[r2SCAN with HSE06's shift] amorphous Al0.75Hf0.1Zr0.1La0.05O1.6 (remark: a learned potential made the glass): calculated Tauc gap = 5.69 eV, refractive index at 633 nm = 1.802
[r2SCAN with HSE06's shift] amorphous Si84Ba6Al5B5 oxynitride with 80% N (remark: a learned potential made the glass): calculated Tauc gap = 4.60 eV, refractive index at 633 nm = 1.935
[r2SCAN with HSE06's shift] amorphous B0.39Si0.39Zr0.22O1.8 (remark: a learned potential made the glass): calculated Tauc gap = 5.79 eV, refractive index at 633 nm = 1.617
[r2SCAN with HSE06's shift] amorphous Si0.9Li0.1O1.85 (remark: a learned potential made the glass): calculated Tauc gap = 7.78 eV, refractive index at 633 nm = 1.479
[r2SCAN with HSE06's shift] amorphous Ta52Al29Pb19 oxide (remark: a learned potential made the glass): calculated Tauc gap = 4.50 eV, refractive index at 633 nm = 2.023
[r2SCAN with HSE06's shift] amorphous As0.19Sb0.21Te0.25Se0.35 (remark: a learned potential made the glass; this method failed a lab check: Tauc gap, between like materials): calculated Tauc gap = 1.03 eV
[r2SCAN with HSE06's shift] amorphous Hf0.74Al0.19Si0.07O1.91 (remark: a learned potential made the glass): calculated Tauc gap = 5.49 eV, refractive index at 633 nm = 2.004
[r2SCAN with HSE06's shift] amorphous Ga0.16Si0.16Te0.68O1.92 (remark: a learned potential made the glass): calculated Tauc gap = 3.83 eV, refractive index at 633 nm = 2.024
[r2SCAN with HSE06's shift] glassy B2O3/Y2O3-doped SiO2 (7.4 mol% B2O3 and 6.2 mol% Y2O3) (remark: a learned potential made the glass): calculated Tauc gap = 6.93 eV, refractive index at 633 nm = 1.536
[r2SCAN with HSE06's shift] amorphous W0.4Te0.6O2.4 (remark: a learned potential made the glass): calculated Tauc gap = 3.53 eV, refractive index at 633 nm = 2.155
[r2SCAN with HSE06's shift] amorphous Ta0.54Ba0.46O1.81 (remark: a learned potential made the glass): calculated Tauc gap = 5.32 eV, refractive index at 633 nm = 1.909
[r2SCAN with HSE06's shift] amorphous hafnium aluminum oxynitride (Al/(Hf+Al) = 0.43, N/(N+O) = 0.22) (remark: a learned potential made the glass): calculated Tauc gap = 4.19 eV, refractive index at 633 nm = 2.084
[r2SCAN with HSE06's shift] amorphous Hf49Ti29Al22 oxide (remark: a learned potential made the glass): calculated Tauc gap = 4.20 eV, refractive index at 633 nm = 2.124
[r2SCAN with HSE06's shift] amorphous Ge0.16Sb0.27Te0.43Se0.14 (remark: a learned potential made the glass; this method failed a lab check: Tauc gap, between like materials): calculated Tauc gap = 0.676 eV
[r2SCAN with HSE06's shift] amorphous Sb0.33Te0.52Se0.15 (remark: a learned potential made the glass; this method failed a lab check: Tauc gap, between like materials): calculated Tauc gap = 0.714 eV
[r2SCAN with HSE06's shift] amorphous Ge0.1As0.11Sb0.17S0.62 (remark: a learned potential made the glass; this method failed a lab check: Tauc gap, between like materials): calculated Tauc gap = 2.21 eV
[r2SCAN with HSE06's shift] amorphous Pb0.25La0.07Te0.68O1.72 (remark: a learned potential made the glass): calculated Tauc gap = 3.47 eV, refractive index at 633 nm = 2.184
[r2SCAN with HSE06's shift] amorphous As0.13Se0.87 (remark: a learned potential made the glass; this method failed a lab check: Tauc gap, between like materials): calculated Tauc gap = 1.37 eV
[r2SCAN with HSE06's shift] amorphous Al0.69Li0.24Si0.07O1.3 (remark: a learned potential made the glass): calculated Tauc gap = 5.71 eV, refractive index at 633 nm = 1.621
[r2SCAN with HSE06's shift] amorphous Ta52Ba25Zr15Si8 oxide (remark: a learned potential made the glass): calculated Tauc gap = 4.94 eV, refractive index at 633 nm = 1.968
[r2SCAN with HSE06's shift] glassy La2O3-doped HfO2 (22 mol% La2O3) (remark: a learned potential made the glass): calculated Tauc gap = 5.44 eV, refractive index at 633 nm = 2.078
[r2SCAN with HSE06's shift] amorphous Si0.8Sr0.12Ca0.08O1.8 (remark: a learned potential made the glass): calculated Tauc gap = 6.64 eV, refractive index at 633 nm = 1.543
[r2SCAN with HSE06's shift] amorphous Ge0.09As0.2Te0.31Se0.4 (remark: a learned potential made the glass; this method failed a lab check: Tauc gap, between like materials): calculated Tauc gap = 1.10 eV
[r2SCAN with HSE06's shift] amorphous Ge34Si8Te51Se7 (remark: a learned potential made the glass; this method failed a lab check: Tauc gap, between like materials): calculated Tauc gap = 0.620 eV